formula & theory & remark & result \\
\hline
CuZn (110) contact to 1L-InSe & r2SCAN+rVV10 & - & unrelaxed work of separation W_sep 0.470 J m⁻²; height of the monolayer above the substrate surface 2.67 angstrom; contact work function 4.88 eV; sheet-induced vacuum level shift -0.463 eV \\
cubic silicon (110) with an anti-ThCr2Si2-type La₂BiO₂ (103) overlayer, fit 4 & r2SCAN+rVV10 & this method failed a lab check: work of separation & work of separation (WoS) 1.54 J m⁻² \\